| compound | space group | case | functional | ionization potential (IP) [eV] |
|---|---|---|---|---|
| Pd3P2S8 (palladium thiophosphate) | P-3m1 | (0001) face, terminated by S over P, from the bulk band edges | r2SCAN+rVV10 | 6.54 |
| CdC12N2H10Br2(1-11) slab | P-1 | terminated by 2 H over CdC12N2H6Br2, from the bulk band edges | r2SCAN+rVV10 | 6.44 |